First-principles data

Formula  Space group  System  Functional  Density of states within about 0.2 eV of the Fermi level [states/eV per atom]
hexagonal AlHf2N  P63/mmc  in the Ti2AlN lattice  r2SCAN+rVV10  0.311